Computed values

Within r2SCAN with independent particles and HSE06's gap, at long wavelengths, KUS3 (No. 62) is found to have a long-wavelength birefringence in the independent-particle approximation of 0.149 and a n(0) (IPA) of 2.34.
Within r2SCAN with spin-orbit coupling, GaAsSe (No. 164) is found to have an E_inv (r2SCAN, negative for inverted bands) of 0.06 eV.
Within PBEsol, Th5Sn3B (No. 193) is found to have a magnetic moment of 0.00 μB/atom.
Mn2Co4AlSi (R-3m) (double counting: fixed, bands: r2scan, kelvin: 600) was studied in r2SCAN+DMFT at 600 K with a fixed double counting, where its relative change in ρ at one-tenth of the assumed scattering rate equals 22 %, its thermoelectric power factor S²σ of the paramagnetic phase at 600 K from DMFT equals 0.1 μW/(cm K²) and its paramagnetic DMFT electronic thermal conductivity at 600 K equals 8.4 W/(m·K).
Within r²SCAN, K2CdZn2GeTe6 (No. 15) is found to have a cell volume per atom of 34.8 Å3/atom.
AcVO3 (Pm-3m) was studied in r²SCAN, where its bulk modulus K equals 193 GPa.
Within r2SCAN+rVV10, LiAlSiS4 (Pc) is found to have a formation energy per atom of -1.15 eV/atom.
PbSnTeSe (R3m) was studied in HSE06+D3, where its calculated band gap equals 0.24 eV.